tetragonal CdZn2As2 (#142) by r²SCAN+rVV10 → modulus of rigidity (G) 25 GPa, Young's modulus of elasticity 66 GPa
monoclinic Ba2MnO3 (#15) by r²SCAN+U → modulus of rigidity (G) 36 GPa, Young's modulus of elasticity 93 GPa
orthorhombic La3Lu5Pd4 (#25) by r2SCAN → modulus of rigidity (G) 21 GPa, Young's modulus of elasticity 55 GPa
monoclinic CsNaFe2Si2O8 (#4) by r²SCAN+U+rVV10 → modulus of rigidity (G) 24 GPa, Young's modulus of elasticity 58 GPa
triclinic Sn2TeS3Cl2 (#1) by r²SCAN+rVV10 → modulus of rigidity (G) 10 GPa, Young's modulus of elasticity 27 GPa
rhombohedral Rb2In2O3 (#155) by r²SCAN+rVV10 → modulus of rigidity (G) 23.4 GPa, Young's modulus of elasticity 61.1 GPa
Sc2GaAl5 (I4mm) by r2SCAN → modulus of rigidity (G) 69 GPa, Young's modulus of elasticity 165 GPa
cubic Ba3PbS4 (#221) by r²SCAN+rVV10 → modulus of rigidity (G) 26 GPa, Young's modulus of elasticity 67 GPa